Simulation summary

HSE06 gives PaOF3 (R32) a calculated smallest direct gap of 5.58 eV.

r2SCAN gives orthorhombic indium(I) tetrafluoroborate (Pnma) a calculated smallest direct gap of 4.69 eV.

r2SCAN+U predicts that cubic cesium copper molybdenum fluoride (Cs<sub>2</sub>CuMoF<sub>6</sub>) (Fm-3m) has a calculated smallest direct gap of 2.18 eV.

HSE06 gives orthorhombic cesium cadmium triiodide (Pnma) a calculated smallest direct gap of 1.56 eV.

r2SCAN predicts that rhombohedral lithium copper oxide (LiCuO<sub>2</sub>) (R-3m) has a calculated smallest direct gap of 1.25 eV.

HSE06 gives rhombohedral cesium gold telluride (CsAuTe) (R-3c) a calculated smallest direct gap of 2.51 eV.

HSE06 gives Si2As2Te (Cc) a calculated smallest direct gap of 1.48 eV.

HSE06 gives Ca2H(BH4)3 (C2) a calculated smallest direct gap of 5.68 eV.